DFT results

At the HISS level, a vacancy–Ga defect pair (V_Si–Ga_Si) in 4H-SiC (P6₃mc, hexagonal) (Si_h–Si_k site pair, M(q = -2) = 3 μ_B, M(q = -3) = 2 μ_B) (remark: the spin is unsure; the pair isn't bound at some charges; such values missed their lab check) shows a luminescence band width at 0 K for capture of a hole by the defect with charge -3 of 0.41 eV.
At the DFT (r2SCAN) level, an In atom (bonded to 6 O; 3.99 Å from the defect) at an O vacancy (charge 0; the missing O was bonded to 1 In, 2 Ga and 1 Zn; nearest metals In at 1.6 Å, Ga at 1.7 Å, Ga at 2.3 Å, Zn at 2.8 Å and Ga at 3.4 Å) in amorphous oxide with a metal composition of In:Ga:Zn = 2:3:1 (remark: not checked against measurements; a learned potential made the glass; with the core hole its sign may differ) shows an initial-state In 1s core-level binding energy shift relative to the In average in the defect-free film of -0.61 eV and an initial-state contribution to the In 1s binding energy shift, referenced to the same atom with no defect present of -0.08 eV.